DFT results

Rhodium diffusing by the vacancy mechanism in CuAl2 (copper dialuminide) [I4/mcm, #140] (substitutional on the Al site, paired with V_Al) was studied in r²SCAN, where its Q_Bader(Rh), lowest-energy state equals -1.66 e, its magnetic moment of the rhodium atom in the minimum-energy configuration equals 0.0 Bohr magnetons, its defect relaxation volume in the ground state equals -8.4 Å3, its minimum Rh-Al distance in the ground state equals 2.45 Å and its minimum Rh-Cu distance in the ground state equals 2.73 Å.
Within r2SCAN on r2SCAN+rVV10 geometries, a surface Rh atom (bonded to 9 Rh, and to C and S of the adsorbate; 0.2 Å above the adsorbate-free surface's top heavy atom) beside reacted thiophene (rearranged) on uncovered (111) face of rhodium (areal coverage of 1.01 per square nanometer) (remark: other products may be lower) is found to have a Rh Bader charge (ground state) of 0.12 e and a Bader charge on Rh in the core-hole state, including the charge of the hole of -0.01 e.